C [Fd-3m], Mg on C's site next to S on C's site, charge +1, spin 1/2, about C3v symmetry, nucleus: C with 4 C at 1.54 to 1.57 Å, 2.55 Å from the atom with the most spin, mean of 3 alike; HSE06; A(¹³C) principal value (smallest in magnitude) 10.2 MHz; ¹³C hyperfine tensor eigenvalue with the second-largest absolute value 10.5 MHz; ¹³C hyperfine principal value Azz (largest in magnitude) 12.4 MHz; core spin-polarisation contribution to the ¹³C Fermi contact term -0.39 MHz